{"compound": "Al₄C₂.₂₅Si₀.₇₅", "space_group": "R-3m, No. 166", "system": "substitutionally disordered alloy", "method": "hybrid DFT (HSE06)", "remark": "The cell didn't keep the structure that is given, since its atoms moved up to 1.3 Å from their sites, so its values are those of a distorted form", "theoretical band gap Eg [eV]": 0.57}
{"compound": "NiPtF₆", "space_group": "R-3, No. 148", "system": "(10-14) slab, terminated by half a plane of F, with half a plane of F and NiPtF₂ beneath", "method": "r2SCAN+U", "specific surface energy [J/m²]": 0.90}
{"compound": "ilmenite-type magnesium metastannate", "space_group": "R-3, No. 148", "system": "V_Sn, at the chemical potential limit most favorable to the defect", "method": "r2SCAN with HSE06 band edges", "formation energy in the +4 charge state with the Fermi level at the valence band maximum [eV]": 3.76, "formation energy in the +2 charge state with the Fermi level at the valence band maximum [eV]": 4.20, "formation energy in the +1 charge state with the Fermi level at the valence band maximum [eV]": 5.06, "formation energy in the 0 charge state with the Fermi level at the valence band maximum [eV]": 6.95, "formation energy in the -3 charge state with the Fermi level at the valence band maximum [eV]": 14.44, "formation energy in the -4 charge state with the Fermi level at the valence band maximum [eV]": 18.52}
{"compound": "Sm₃Ir₂Si₂", "space_group": "Cmcm, No. 63", "system": "paired Ir-on-Si and Si-on-Ir antisites, charge: 0", "method": "DFT (r2SCAN)", "E_f (close antisite pair) [eV]": 1.39}